Computed values

half-Heusler LuNiBi (space group F-43m); r2SCAN; optical dielectric constant: 21.4; ε_ion: 2.86; refractive index n: 4.62; double refraction: 0.000; reflectance in the transparent region below the gap: 0.415; electronic polarisability: 13.3 Å³ per formula unit
orthorhombic Ba2Ta2O7 (space group Cmcm, orthorhombic); r2SCAN; phonon cut-off frequency ν_max: 873 cm-1; highest LO phonon frequency at Γ: 869 cm-1; phonon band centre: 319 cm-1; Debye characteristic temperature from the first moment of the phonon spectrum: 612 K; largest phonon band gap: 33 cm-1; ZPE: 59.3 meV/atom
monoclinic calcium magnesium tungstate (Ca2MgWO6) (space group P21/c, monoclinic), hole-type charge carriers; HSE06 + spin-orbit coupling (remark: The holes are so heavy that they may hop rather than move in bands, which the calculation assumes); maximum power factor per unit relaxation time (PF/τ) at 300 K: 8.9 ×10¹⁰ W/(m K² s); maximum power factor per unit relaxation time (PF/τ) at 600 K: 12 ×10¹⁰ W/(m K² s); maximum power factor per unit relaxation time (PF/τ) at 900 K: 14 ×10¹⁰ W/(m K² s)
M-gadolinium niobate; r2SCAN; average phonon frequency of the Gd atoms: 135 cm-1; average phonon frequency of the Nb atoms: 264 cm-1; average phonon frequency of the O atoms: 433 cm-1
double perovskite Sr2CoUO6, T = 600 K; r²SCAN+U; lattice component of thermal conductivity (κl): 1.9 W/(m K); isotope-pure lattice thermal conductivity (LTC): 1.9 W/(m K); lattice thermal conductivity of a polycrystal with 100 nm grains: 1.7 W/(m K); lattice thermal diffusivity: 0.67 mm²/s; constant-volume volumetric heat capacity ρc_v: 2.85 MJ/(m³ K); heat-capacity-weighted anharmonic linewidth-to-frequency ratio in percent: 7.3
hexagonal Cs3Al2F9 (space group P63/mmc, hexagonal); r2SCAN; phonon cut-off frequency ν_max: 720 cm-1; highest LO phonon frequency at Γ: 720 cm-1; phonon band centre: 271 cm-1; Debye characteristic temperature from the first moment of the phonon spectrum: 520 K; largest phonon band gap: 65 cm-1; ZPE: 50.4 meV/atom
monoclinic MgGa2TeO6 (space group C2/c, monoclinic); r2SCAN; optical dielectric constant: 4.06; ε_ion: 9.28; refractive index n: 2.02; double refraction: 0.130; reflectance in the transparent region below the gap: 0.113; electronic polarisability: 14.4 Å³ per formula unit
monoclinic barium tetrafluoroborate (Ba(BF4)2) (space group C2/m, monoclinic); r2SCAN; per-axis rms displacement of Ba atoms from equilibrium at 298 K: 0.112 Å; per-axis rms displacement of B atoms from equilibrium at 298 K: 0.115 Å; per-axis rms displacement of F atoms from equilibrium at 298 K: 0.157 Å
tetragonal Ag2Cu2O3 (space group I41/amd, tetragonal); r2SCAN (remark: without LO-TO splitting); ω_max(Γ): 641 cm-1
Bi3InSe6 (space group Cmc21); r²SCAN and r²SCAN+rVV10; optical dielectric constant: 14.7; ε_ion: 116; refractive index n: 3.84; double refraction: 0.247; reflectance in the transparent region below the gap: 0.344; electronic polarisability: 55.9 Å³ per formula unit
chalcopyrite silver aluminium selenide; r2SCAN (remark: signs depend on the cell's orientation); 41 component of the linear electro-optic tensor r: -2.35 pm/V; 63 component of the linear electro-optic tensor r: -2.12 pm/V
monoclinic BiSb3S6 (space group P21/m, monoclinic); r²SCAN+rVV10 and r²SCAN; frequency of the strongest IR mode: 102 cm-1; band strength A of the most intense IR absorption: 3137 km/mol; total infrared intensity: 8525 km/mol; frequency of the highest polar LO mode: 348 cm-1
PtS2 (space group Fd-3m), at 600 K; r2SCAN; 100 × F_cubic/F_harmonic at classical thermal displacements: 18; percentage contribution of four-phonon processes to the scattering of heat-carrying phonons: 8; percentage contribution of tunneling to thermal conductivity: 1
cubic niobium monoxide (NbO) (space group Pm-3m, cubic); r2SCAN; plasma energy ħω_p: 5.4 eV; rms Fermi velocity: 0.63 ×10⁶ m/s; N(EF) for both spins: 0.34 per eV per atom; electron–phonon coupling constant λ: 0.52; electron-phonon coupling parameter for transport: 0.56; phonon energy at 50% of the integrated transport EPC strength λtr: 22 meV
monoclinic Al10Si2O19 (space group Pm, monoclinic); HSE06; optical dielectric constant: 2.60; refractive index n: 1.61; double refraction: 0.035; reflectance in the transparent region below the gap: 0.055; electronic polarisability: 28.6 Å³ per formula unit
orthorhombic BaLaAuTeSe2 (space group Cmcm, orthorhombic), electron carriers; HSE06 + spin-orbit coupling; thermopower S with 1e+18 carriers/cm³ at 900 K: -647 μV K⁻¹; thermopower S with 1e+19 carriers/cm³ at 900 K: -449 μV K⁻¹; thermopower S with 1e+20 carriers/cm³ at 900 K: -254 μV K⁻¹; thermopower S with 1e+21 carriers/cm³ at 900 K: -83 μV K⁻¹